Simulation summary

IrYF$_6$ (R-3, no. 148) by SevenNet-0 (machine-learned potential) → lowest q = 0 optical phonon frequency ν$_{opt}$ (minus sign if imaginary) 92.95 cm^-1
UReB3 (P63/mmc), +2.4% uniaxial strain along [11-20] by MACE-MPA-0 (machine-learned potential) → lowest q = 0 optical phonon frequency ν$_{opt}$ (minus sign if imaginary) 105.3 cm^-1
AsSeF (P21) by SevenNet-0+D3(BJ) (machine-learned potential) → lowest q = 0 optical phonon frequency ν$_{opt}$ (minus sign if imaginary) 43.91 cm^-1
C4H11NO2 (P21/c), at 3 GPa by r²SCAN+D3(BJ) → lowest q = 0 optical phonon frequency ν$_{opt}$ (minus sign if imaginary) 72.39 cm^-1
CdPtSi (Pnma, no. 62) by MACE-MPA-0 (machine-learned potential) (remark: doubtful: it relaxed to a cell whose proportions differ from the given one's by over 8%) → lowest q = 0 optical phonon frequency ν$_{opt}$ (minus sign if imaginary) 62.03 cm^-1
Pd$_2$ZrPb$_3$ (Fmm2, no. 42) by r²SCAN → lowest q = 0 optical phonon frequency ν$_{opt}$ (minus sign if imaginary) 42.26 cm^-1
Kr (P63/mmc), -1% uniaxial strain along [1-100] by r²SCAN+D3(BJ) → lowest q = 0 optical phonon frequency ν$_{opt}$ (minus sign if imaginary) 23.33 cm^-1
CsKCa2Sb2 (P4mm) by PET-OMat-S (machine-learned potential) → lowest q = 0 optical phonon frequency ν$_{opt}$ (minus sign if imaginary) 44.24 cm^-1